Simulation summary

Formula, Case, Method, Remark, Result
an adlayer of CH3C on Si-terminated IrSi(011) (axes b < a < c), 1.57 nm² cell, optB88-vdW//rev-vdW-DF2, not checked against measurements; the surface itself rearranges; lies above a mixture of thinner and denser layers in rev-vdW-DF2, "E_f per adsorbate at 8.3 nm⁻² (average, referenced to CH₄(g) and H₂(g)) 2.45 eV"
amorphous oxide with a metal composition of In:Ga:Zn = 4:1:1, "Zn atom (bonded to 5 O; 3.69 Å from the defect) at interstitial H (charge -1; as H on metal; nearest metals Zn at 1.8 Å, In at 1.8 Å, In at 2.8 Å, Ga at 2.9 Å and In at 3.0 Å)", r2SCAN, "not checked against measurements; a learned potential made the glass; usually not the lowest form at this charge; without the cell's charged background, about 0.2 eV higher per unit of positive charge; with the core hole its sign may differ", initial-state Zn 1s binding energy relative to the average for zinc in the defect-free film -0.06 eV; initial-state chemical shift of the Zn 1s XPS binding energy from the same atom's defect-free value -0.10 eV
a-InGaO (In:Ga = 3:1), "O atom (bonded to 2 In and 1 Ga; 2.90 Å from the defect) at interstitial H (charge +1; as a hydroxyl; nearest metals Ga at 2.3 Å, In at 2.6 Å, In at 2.8 Å, In at 3.0 Å and In at 3.0 Å)", LAK on r2SCAN geometries, such values missed their lab check; a learned potential made the glass, ¹⁷O C_Q 4.54 MHz
m-O₂Zr, "hydrogen at an interstitial site (Hᵢ), charge -1, C1 symmetry, local vibrational mode: the 3rd highest of 3", r2SCAN, -, fraction of the mode's kinetic energy localized on the defect's H atom 0.79; fractional contribution to the kinetic energy of the mode from one oxygen atom located 2.17 Å from the defect hydrogen 0.09; fractional contribution to the kinetic energy of the mode from one oxygen atom located 2.25 Å from the defect hydrogen 0.06
low-density amorphous InGaZnO₄ (5.53 g/cm³), "O atom (bonded to 2 In and 1 Zn; 3.20 Å from the defect) at an O vacancy (charge 0; the missing O was bonded to 4 In; nearest metals In at 2.0 Å, In at 2.1 Å, In at 2.5 Å, In at 2.5 Å and Ga at 3.5 Å)", r2SCAN, such values missed their lab check; a learned potential made the glass, ¹⁷O C_Q 4.91 MHz; quadrupolar asymmetry parameter η_Q 0.25
half-monolayer (2×1) phase of O in triply coordinated sites on Mo(110), "C atom (in C3H9Si; bonded to 3 H and Si; one of 3 alike) of reacted SiMe3(OMe) (split into C3H9Si (on O) and CH3O (on Mo)), θ = 0.89 nm⁻²", PBEsol ΔSCF on r2SCAN+rVV10 geometries, "its lab check passed, but had no case like this; other products may be lower", "C 1s binding energy (referenced to the Fermi level, calibrated to one measured line) 284.14 eV"
gas-phase reaction Co(CO)2(NO)(PEt3) → Co(CO)(NO)(PEt3) + CO, -, PBE0-D3(BJ), this method missed its lab check; the functionals disagree widely, BDE at 298 K 157.2 kJ mol⁻¹; entropy change of the reaction at 298 K and 1 bar 169 J/(mol K)
LiNbO3-type LiO₃Ta, titanium at an interstitial site (Tiᵢ), HSE06, a lower state may be missing; the guest may have taken a host atom's site; this method missed its lab check on levels, luminescence band width at room temperature for capture of a hole by the defect with charge +3 0.74 eV